Computed values

Q: What does PBE give for AlNdSi in No. 109?
A: The density of states within about 0.2 eV of the Fermi level is 1.343 states/eV per atom, the spin polarisation near the Fermi level is 75.49 % and the largest spin moment on one atom is 3.057 μB.

Task: estimate the PBE result for AgAl3Sn in No. 8 (at p = 5 GPa).
Answer: density of states within about 0.2 eV of the Fermi level 0.379 states/eV per atom

Task: estimate the PBEsol result for BaO6PbS in No. 216.
Answer: density of states within about 0.2 eV of the Fermi level 1.272 states/eV per atom

Task: estimate the PBEsol result for a two-dimensional crystal of NbPtS2Se2.
Answer: density of states within about 0.2 eV of the Fermi level 0.511 states/eV per atom

Q: What does revPBE give for C2NbW in No. 166?
A: The density of states within about 0.2 eV of the Fermi level is 0.429 states/eV per atom and the mean Fermi velocity is 6.958 10⁵ m/s.

Task: estimate the vdW-DF-C09 result for Ag2Cu4Ni in No. 107 ((001) in-plane biaxial strain of -4.5%, no out-of-plane cell relaxation).
Answer: density of states within about 0.2 eV of the Fermi level 0.322 states/eV per atom

Task: estimate the LAK result for GeHf4Si3 in No. 65 (cell parameters taken from Ti4Si3Ge).
Answer: density of states within about 0.2 eV of the Fermi level 0.304 states/eV per atom

Q: What does LDA give for CoMoNiSi6 in No. 107 (biaxially strained by -1.5% in the (001) plane)?
A: The density of states within about 0.2 eV of the Fermi level is 0.328 states/eV per atom.

Task: estimate the LDA result for Al2Ti in No. 63.
Answer: density of states within about 0.2 eV of the Fermi level 0.718 states/eV per atom

Task: estimate the vdW-DF2 result for Co2IrRh in No. 166.
Answer: density of states within about 0.2 eV of the Fermi level 1.584 states/eV per atom, mean Fermi velocity 3.102 10⁵ m/s, spin polarisation near the Fermi level -32.86 % and largest spin moment on one atom 1.878 μB

Task: estimate the PBE result for D022 tantalum trialuminide in No. 139.
Answer: density of states within about 0.2 eV of the Fermi level 0.165 states/eV per atom and mean Fermi velocity 3.442 10⁵ m/s

Task: estimate the BLYP result for YFe2Si2 in I4/mmm.
Answer: density of states within about 0.2 eV of the Fermi level 0.855 states/eV per atom